r²SCAN+U gives Mg30ZnFeO32 (P4/mmm) a root-mean-square displacement of Mg along one axis at 0 K of 0.047 Å, a root-mean-square displacement of Zn along one axis at 0 K of 0.039 Å, a root-mean-square displacement of Fe along one axis at 0 K of 0.038 Å and a root-mean-square displacement of O along one axis at 0 K of 0.051 Å. DFT (r2SCAN) predicts that monoclinic potassium tetrafluoroargentate(II) has a root-mean-square displacement of K along one axis at 0 K of 0.060 Å, a root-mean-square displacement of Ag along one axis at 0 K of 0.043 Å and a root-mean-square displacement of F along one axis at 0 K of 0.071 Å. r²SCAN+U gives YMnF5 (C2/c) a root-mean-square displacement of Y along one axis at 0 K of 0.037 Å, a root-mean-square displacement of Mn along one axis at 0 K of 0.044 Å and a root-mean-square displacement of F along one axis at 0 K of 0.073 Å. DFT (r2SCAN) predicts that Cu2InAlSe4 (I-42m) has a root-mean-square displacement of Cu along one axis at 0 K of 0.055 Å, a root-mean-square displacement of In along one axis at 0 K of 0.042 Å, a root-mean-square displacement of Al along one axis at 0 K of 0.052 Å and a root-mean-square displacement of Se along one axis at 0 K of 0.043 Å. DFT (r2SCAN) predicts that ScBe5 (P6/mmm, hexagonal) has a root-mean-square displacement of Sc along one axis at 0 K of 0.043 Å and a root-mean-square displacement of Be along one axis at 0 K of 0.064 Å. r²SCAN+U predicts that PbFeO(BO3) (Pnma) has a root-mean-square displacement of Pb along one axis at 0 K of 0.034 Å, a root-mean-square displacement of Fe along one axis at 0 K of 0.041 Å, a root-mean-square displacement of B along one axis at 0 K of 0.053 Å and a root-mean-square displacement of O along one axis at 0 K of 0.058 Å. DFT (r2SCAN) gives Pr4Si3S12 (R3c, rhombohedral) a root-mean-square displacement of Pr along one axis at 0 K of 0.040 Å, a root-mean-square displacement of Si along one axis at 0 K of 0.048 Å and a root-mean-square displacement of S along one axis at 0 K of 0.054 Å. r²SCAN+rVV10 gives lead bromoiodide (Pnma, orthorhombic) a root-mean-square displacement of Pb along one axis at 0 K of 0.045 Å, a root-mean-square displacement of I along one axis at 0 K of 0.047 Å and a root-mean-square displacement of Br along one axis at 0 K of 0.050 Å. DFT (r2SCAN) predicts that Na3IrO4 (Cmmm, orthorhombic) has a root-mean-square displacement of Na along one axis at 0 K of 0.062 Å, a root-mean-square displacement of Ir along one axis at 0 K of 0.026 Å and a root-mean-square displacement of O along one axis at 0 K of 0.053 Å. r²SCAN+rVV10 gives Mg2Ga2Se4S (P-3m1, trigonal) a root-mean-square displacement of Mg along one axis at 0 K of 0.061 Å, a root-mean-square displacement of Ga along one axis at 0 K of 0.044 Å, a root-mean-square displacement of Se along one axis at 0 K of 0.044 Å and a root-mean-square displacement of S along one axis at 0 K of 0.054 Å. r²SCAN+U gives α-manganese(IV) fluoride a root-mean-square displacement of Mn along one axis at 0 K of 0.040 Å and a root-mean-square displacement of F along one axis at 0 K of 0.064 Å. r²SCAN+rVV10 gives KNiPS4 (P42/mnm, tetragonal) a root-mean-square displacement of K along one axis at 0 K of 0.071 Å, a root-mean-square displacement of Ni along one axis at 0 K of 0.050 Å, a root-mean-square displacement of P along one axis at 0 K of 0.054 Å and a root-mean-square displacement of S along one axis at 0 K of 0.062 Å. DFT (r2SCAN) gives erbium oxyselenide (P-3m1, trigonal) a root-mean-square displacement of Er along one axis at 0 K of 0.029 Å, a root-mean-square displacement of O along one axis at 0 K of 0.053 Å and a root-mean-square displacement of Se along one axis at 0 K of 0.038 Å. DFT (r2SCAN) predicts that C-type diterbium trioxide has a root-mean-square displacement of Tb along one axis at 0 K of 0.029 Å and a root-mean-square displacement of O along one axis at 0 K of 0.054 Å. r²SCAN+rVV10 gives C4H4BrN2NaO3 (C2/c, monoclinic) a root-mean-square displacement of Na along one axis at 0 K of 0.069 Å, a root-mean-square displacement of C along one axis at 0 K of 0.062 Å, a root-mean-square displacement of O along one axis at 0 K of 0.074 Å, a root-mean-square displacement of N along one axis at 0 K of 0.068 Å, a root-mean-square displacement of H along one axis at 0 K of 0.138 Å and a root-mean-square displacement of Br along one axis at 0 K of 0.054 Å. r²SCAN+rVV10 gives CsBaVS4 (Pnma, orthorhombic) a root-mean-square displacement of Cs along one axis at 0 K of 0.050 Å, a root-mean-square displacement of Ba along one axis at 0 K of 0.043 Å, a root-mean-square displacement of V along one axis at 0 K of 0.045 Å and a root-mean-square displacement of S along one axis at 0 K of 0.061 Å. r²SCAN+rVV10 gives Rb2Ba3Cu2Sb2S10 (C2/m, monoclinic) a root-mean-square displacement of Rb along one axis at 0 K of 0.055 Å, a root-mean-square displacement of Ba along one axis at 0 K of 0.043 Å, a root-mean-square displacement of Cu along one axis at 0 K of 0.055 Å, a root-mean-square displacement of Sb along one axis at 0 K of 0.041 Å and a root-mean-square displacement of S along one axis at 0 K of 0.059 Å. r²SCAN+rVV10 gives YBiS3 (P21/m, monoclinic) a root-mean-square displacement of Y along one axis at 0 K of 0.042 Å, a root-mean-square displacement of Bi along one axis at 0 K of 0.036 Å and a root-mean-square displacement of S along one axis at 0 K of 0.053 Å. r²SCAN+U predicts that MnFeF5·2H2O (Imma) has a root-mean-square displacement of Mn along one axis at 0 K of 0.047 Å, a root-mean-square displacement of Fe along one axis at 0 K of 0.041 Å, a root-mean-square displacement of O along one axis at 0 K of 0.082 Å, a root-mean-square displacement of H along one axis at 0 K of 0.152 Å and a root-mean-square displacement of F along one axis at 0 K of 0.068 Å. DFT (r2SCAN) gives Na2CuScF7 (Pnma, orthorhombic) a root-mean-square displacement of Na along one axis at 0 K of 0.069 Å, a root-mean-square displacement of Cu along one axis at 0 K of 0.042 Å, a root-mean-square displacement of Sc along one axis at 0 K of 0.043 Å and a root-mean-square displacement of F along one axis at 0 K of 0.066 Å. DFT (r2SCAN) predicts that YMgIn (P-62m, hexagonal) has a root-mean-square displacement of Y along one axis at 0 K of 0.042 Å, a root-mean-square displacement of Mg along one axis at 0 K of 0.060 Å and a root-mean-square displacement of In along one axis at 0 K of 0.039 Å. DFT (r2SCAN) predicts that CsVN2 (Fd-3m, cubic) has a root-mean-square displacement of Cs along one axis at 0 K of 0.044 Å, a root-mean-square displacement of V along one axis at 0 K of 0.036 Å and a root-mean-square displacement of N along one axis at 0 K of 0.065 Å. DFT (r2SCAN) predicts that BaCu2CoSe4 (Ama2, orthorhombic) has a root-mean-square displacement of Ba along one axis at 0 K of 0.043 Å, a root-mean-square displacement of Cu along one axis at 0 K of 0.050 Å, a root-mean-square displacement of Co along one axis at 0 K of 0.046 Å and a root-mean-square displacement of Se along one axis at 0 K of 0.046 Å. DFT (r2SCAN) predicts that Ca3BiO6 (R-3, rhombohedral) has a root-mean-square displacement of Ca along one axis at 0 K of 0.049 Å, a root-mean-square displacement of Bi along one axis at 0 K of 0.031 Å and a root-mean-square displacement of O along one axis at 0 K of 0.061 Å. r²SCAN+rVV10 predicts that CrVS4 (P-6m2) has a root-mean-square displacement of Cr along one axis at 0 K of 0.040 Å, a root-mean-square displacement of V along one axis at 0 K of 0.040 Å and a root-mean-square displacement of S along one axis at 0 K of 0.048 Å. DFT (r2SCAN) predicts that neodymium(III) phosphate (P6222, hexagonal) has a root-mean-square displacement of Nd along one axis at 0 K of 0.032 Å, a root-mean-square displacement of P along one axis at 0 K of 0.041 Å and a root-mean-square displacement of O along one axis at 0 K of 0.059 Å. r²SCAN+U gives CuNiAuO4 (Imma) a root-mean-square displacement of Cu along one axis at 0 K of 0.045 Å, a root-mean-square displacement of Ni along one axis at 0 K of 0.039 Å, a root-mean-square displacement of Au along one axis at 0 K of 0.027 Å and a root-mean-square displacement of O along one axis at 0 K of 0.055 Å. DFT (r2SCAN) predicts that MgGeP2 (I-42d) has a root-mean-square displacement of Mg along one axis at 0 K of 0.060 Å, a root-mean-square displacement of Ge along one axis at 0 K of 0.041 Å and a root-mean-square displacement of P along one axis at 0 K of 0.050 Å. DFT (r2SCAN) gives SrBiCuS3 (P21/m, monoclinic) a root-mean-square displacement of Sr along one axis at 0 K of 0.045 Å, a root-mean-square displacement of Bi along one axis at 0 K of 0.036 Å, a root-mean-square displacement of Cu along one axis at 0 K of 0.057 Å and a root-mean-square displacement of S along one axis at 0 K of 0.054 Å. DFT (r2SCAN) predicts that Sr2LaRuO6 (P21/c) has a root-mean-square displacement of Sr along one axis at 0 K of 0.043 Å, a root-mean-square displacement of La along one axis at 0 K of 0.033 Å, a root-mean-square displacement of Ru along one axis at 0 K of 0.030 Å and a root-mean-square displacement of O along one axis at 0 K of 0.062 Å. DFT (r2SCAN) predicts that olivine-type calcium thiosilicate has a root-mean-square displacement of Ca along one axis at 0 K of 0.055 Å, a root-mean-square displacement of Si along one axis at 0 K of 0.049 Å and a root-mean-square displacement of S along one axis at 0 K of 0.055 Å. DFT (r2SCAN) predicts that InF2 (C2/c, monoclinic) has a root-mean-square displacement of In along one axis at 0 K of 0.044 Å and a root-mean-square displacement of F along one axis at 0 K of 0.072 Å.